monoclinic TaVSe5 [P2/m] | PBEsol | density of electronic states g(E) within roughly 0.4 eV on either side of the Fermi level 0.658 states/eV per atom | DOS spin polarization near E_F 6.36 % | largest on-site spin moment 0.738 μ_B